{"formula": "F-adsorbed GaAs(110) (θ = 5.9 F/nm², initially adsorbate-free surface)", "case": "1.35 nm² cell", "xc": "r²SCAN+rVV10", "remark": "a rebuilt layer, which a real surface needn't reach", "number of cleaved back bonds in the supercell": 8}
{"formula": "Cu", "sg": "Fm-3m, No. 225", "case": "isolated 1.14 nm thick (110) slab, 9 atomic layers, with 5.5 H atoms/nm² adsorbed in an ordered layer on the top face, 300 K, current along [1-10]", "xc": "PBEsol on rescaled r²SCAN geometries", "remark": "not checked against measurements", "width-normalised Sharvin conductance GSh/W [G₀/nm]": 10.9, "area-normalized ballistic conductance [×10¹⁵ S/m²]": 0.747, "ballistic conductance per unit area relative to bulk": 0.631, "ratio of electrical conductivity to that of the bulk for a common constant relaxation time": 0.399, "ballistic conductance ratio G/G_clean (same crystallographic direction)": 0.632}